First-principles data

r²SCAN gives an O atom (bonded to 1 Ga and 2 Zn; 3.72 Å from the defect) at an O vacancy holding one H (charge -1; as H on metal; the missing O was bonded to 3 In and 1 Ga; nearest metals Zn at 1.4 Å, In at 1.8 Å, In at 2.3 Å, Ga at 3.0 Å and Ga at 3.5 Å) in InGaZnO₄ (amorphous, low density, 5.53 g/cm³) (remark: such values missed their lab check; a learned potential made the glass; metals trap two of the electrons, and in HSE06 such forms are almost never as stable as charge +1; includes a lasting rearrangement of the glass) a quadrupole coupling C_Q of ¹⁷O of 5.34 MHz and a field-gradient asymmetry η of 0.31. transition-state theory on HSE06-D3(BJ)//r²SCAN+rVV10 predicts that the reaction O-H* + Ru(cymene)(chd) → O-Ru(cymene)(chd·H)* (Ru(cymene)(chd) = (1,3-cyclohexadiene)(p-cymene)ruthenium) on amorphous HfO2 with 6.7 OH per nm² (1.19 nm² cell, gas at 10 Pa) (remark: r2SCAN+rVV10 missed its lab check on sticking probabilities; a lower path may exist; one patch of a glass that a learned potential made; the product can fall back, so it assumes a further step that takes 1 s) has a log10 of the net rate per site in s⁻¹, ignoring competing reactions (150 °C) of -10.3, a log10 of the net rate per site in s⁻¹, ignoring competing reactions (250 °C) of -8.6, a log10 of the net rate per site in s⁻¹, ignoring competing reactions (350 °C) of -8.6 and a log10 of the net rate per site in s⁻¹, ignoring competing reactions (450 °C) of -9.6. r²SCAN predicts that a Hf substitutional on Si neighboring a C substitutional on Si in low quartz (silica) (charge 0, atom: C with 4 O at 1.36 to 1.41 Å, part of the defect) has a Bader charge of C (ground state) of 2.31 e. harmonic transition-state theory on rev-vdW-DF2 gives the reaction MoF6* → MoF5* + F* on Mo(110) precovered with 23.2 B per nm² (1.12 nm² cell) (remark: this method missed its lab check on clean surfaces' barriers; a ligand has nearly left the adsorbed molecule; only an estimate, as no saddle converged; may be too fast, as any rise to the separated fragments isn't counted) a log10 of the backward rate constant in s⁻¹ (300 °C, per site at unit coverages) of -1.6. harmonic transition-state theory on optB88-vdW//rev-vdW-DF2 gives the decomposition of surface-bound O₂ to 2 surface-bound oxygen atoms on Ru(10-15) already carrying 8.9 O per nm² (A = 1.35 nm²) (remark: the same calculation in rev-vdW-DF2 missed its lab check on clean surfaces' barriers; the layer rearranges into a higher form than its reference, and a lower one may exist; the search may have missed a lower arrangement of the layer; any barrier to entering the layer is left out) a log10 of the reaction probability per collision from the gas (300 °C, if the layer doesn't block it) of 0.0.